{"formula": "TiNi2Pt", "sg": "No. 123", "case": "+3% biaxial strain in the (001) plane", "xc": "DFT-PBEsol", "remark": "doubtful: the average over energy may be far from the value at the Fermi level itself, and can even change the other way", "density of electronic states g(E) within roughly 0.2 eV on either side of the Fermi level [states/eV per atom]": 0.597}
{"formula": "BiMnO3", "sg": "No. 15", "case": "spins alternating (100) planes", "lab value": "BiMnO3 (monoclinic perovskite, C2): ordered moment = 3.2 μB (for Mn, 20 K, neutron powder diffraction)", "xc": "AM05", "largest atomic spin magnetic moment [Bohr magnetons]": 4.306}
{"formula": "CuGaF4", "sg": "No. 215", "case": "at 4 GPa", "xc": "DFT (LDA)", "density of electronic states g(E) within roughly 0.2 eV on either side of the Fermi level [states/eV per atom]": 1.211}
{"formula": "Fe7Ni", "sg": "No. 65", "xc": "PET-OMat-S (machine-learned potential)", "bulk modulus B [GPa]": 140}
{"formula": "Ba2HfSTe2Se", "sg": "No. 71", "case": "+1.6% biaxial strain in the (010) plane", "xc": "hybrid DFT (HSE06)", "theoretical minimum direct band gap [eV]": 0.885, "strain-induced change in total energy [meV per atom]": 4.744, "half-trace of the in-plane stress tensor (compression negative) [GPa]": 1.480}
{"formula": "ordered Sr0.5Ca0.5AuIn", "sg": "No. 164", "xc": "hybrid DFT (HSE06)", "remark": "doubtful: it includes the strain energy of another functional's geometry", "ΔE_f [eV per atom]": -0.65}
{"formula": "TaCo2B", "sg": "No. 14", "xc": "DFT-PBEsol", "ΔE_f [eV per atom]": -0.56}
{"formula": "Rh2CoAl4", "sg": "No. 123", "xc": "hybrid DFT (HSE06)", "bulk modulus B [GPa]": 172}